First-principles data

Task: estimate the PBEsol result for a neutral cadmium-on-zinc antisite (site 2 of 2) in trigonal MgCdZn6O8 (P3m1) (32-atom cell, from the pure elements).
Answer: formation energy 1.22 eV

Q: What does PBEsol give for KYTe2 (R-3m)?
A: The theoretical electronic band gap is 1.14 eV.

Q: What does r2SCAN+D3(BJ) give for niobium incorporated on the tungsten sublattice (next to 6 Se) in monoclinic W3MoS2Se6 (Cm) (1 in 6) (remark: doubtful)?
A: The total magnetization of the cell is 0.161 μB and the largest atomic spin magnetic moment is 0.055 μB.

Q: What does r2SCAN+D3(BJ) give for a sheet of monoclinic Hf2Zr2S7Se (Cm) (2 layers)?
A: The E_vac − E_CBM is 5.21 eV.

Task: estimate the rigid-ion Morse (force field) result for a (101)-oriented surface of tetragonal Zn2SiO4 (I-42m) (4.0 Å film).
Answer: surface energy γ 0.96 J/m2

Q: What does PET-OMat-S+D3(BJ) (machine-learned potential) give for monoclinic ZrS3 (P2_1/m)?
A: The volume is 20.2 Å^3/atom.

Q: What does r2SCAN+D3(BJ) give for a sheet of Bi2Sb2S3Se3 (Pmc21) (2 layers) (remark: doubtful)?
A: The ionization potential (IP) is 5.60 eV.

Task: estimate the LDA result for iodine incorporated on the tellurium sublattice in monoclinic Hf3TiSe6Te2 (P2/m) (1 in 4).
Answer: DOS near E_F (about ±0.4 eV) 0.378 states/eV per atom